Calculated properties

r2SCAN meta-GGA predicts that Mg2ZnGa2 (I4/mmm) has a magnetic moment of 0.00 μB/atom.
PBEsol with the coupling to phonons gives ThCoP (I41md) a Sommerfeld coefficient γ of 6.19 mJ/(mol K²).